Crystal & Symmetry & Functional & Result \\
\hline
InRhGe & P-62m, #189 & r2SCAN & absorption cross section per unit volume of a small sphere in water from 400 to 700 nm 17 μm²/μm³; absorption cross section per unit volume of a small sphere in water from 700 to 1350 nm 4.5 μm²/μm³ \\
Ba2SrCo2O6 & R-3m & r²SCAN+U & density-of-states mass of conduction electrons 43 mₑ; N$_{C}$ (300 K) 7e+21 cm⁻³; energy offset of the next same-spin conduction band 0.00 eV; effective hole mass 2.4 mₑ; density of states effective mass of holes 6.4 mₑ; effective density of states at the valence band edge at 300 K 4.1e+20 cm⁻³ \\
Ti$_{3}$CP & Cmcm, #63 & r2SCAN & real part of the dielectric constant at a wavelength of 633 nm 1.5; imaginary part of the relative permittivity at 633 nm 20 \\
AuCu$_{4}$Mn & F-43m, #216 & r2SCAN & heat of formation -0.06 eV/atom \\
In$_{2}$La$_{2}$BaSe$_{7}$ & Pbam, #55 & r²SCAN+rVV10 & mean Bader basin volume V$_{Bader}$ of Ba 27.4 Å^3; mean Bader basin volume V$_{Bader}$ of La 21.8 Å^3; mean Bader basin volume V$_{Bader}$ of In 18.5 Å^3; mean Bader basin volume V$_{Bader}$ of Se 31.8 Å^3 \\
Mn3PdO8 & R-3m & r²SCAN+U+rVV10 & shear modulus G 51.2 GPa; Young's modulus 126 GPa; Poisson's ratio 0.24; crystallographic density D$_{x}$ 5.15 g cm⁻³; bulk modulus B 47.5 GPa; universal elastic anisotropy index 10 \\
C10H4N2S2 & P-1 & r²SCAN+rVV10 shifted to the HSE06 gap & computed onset energy in excess of the band gap E$_{g}$ 0.40 eV; threshold energy for direct absorption of 10 per micrometer 2.78 eV; coefficient of direct absorption for 589 nm light 0.00 per μm; η$_{max}$ of an ideal 0.5 μm thick solar cell (direct transitions only) 5.9 % \\
NpCe$_{3}$Tl$_{3}$Se$_{8}$ & R-3m, #166 & r²SCAN+rVV10 & hull distance 32 meV/atom; cohesive energy E$_{c}$ 4.67 eV/atom; crystallographic density D$_{x}$ 6.49 g cm⁻³; energy of formation including the spin-orbit interaction -1.530 eV/atom \\